Crystal & Symmetry & Case & Functional & Remark & Formation energy [eV atom⁻¹] \\
\hline
CuBxFe1−xS2 (x = 0.5) & No. 122 & random substitutional alloy & DFT-r2SCAN & - & -0.47 \\
In0.489Al0.511As & F-43m & random alloy & r²SCAN+rVV10 & - & -0.48 \\
SrxBa1−xTiO3 (x = 0.476) & No. 221 & random substitutional alloy & DFT-r2SCAN & The cell didn't keep the structure that is given, since the atoms of one kind of site moved 0.11 Å together, so its values are those of a distorted form & -3.42 \\
LaFeB & P4/nmm & - & r²SCAN+rVV10 & - & -0.22 \\
Ti5MgO10 & No. 11 & - & DFT-r2SCAN & - & -3.26 \\
ZnxFe1−xCr2O4 (x = 0.5) & No. 227 & random substitutional alloy & r²SCAN+U & - & -2.21 \\
filled skutterudite Fe4EuP12 & - & - & DFT-r2SCAN & - & -0.52 \\
RuCa2O4 & No. 61 & - & DFT-r2SCAN & - & -2.38 \\
CdSnxSi1−xAs2 (x = 0.35) & No. 122 & random substitutional alloy & r²SCAN+rVV10 & - & -0.18 \\
Ta0.75Nb2.25B2 & No. 127 & random substitutional alloy & DFT-r2SCAN & - & -0.72 \\
Ba2SmCu3O6 & P4/mmm & - & DFT-r2SCAN & - & -2.12 \\
HfxV1−xN (x = 0.5) & No. 225 & random substitutional alloy & DFT-r2SCAN & - & -1.60 \\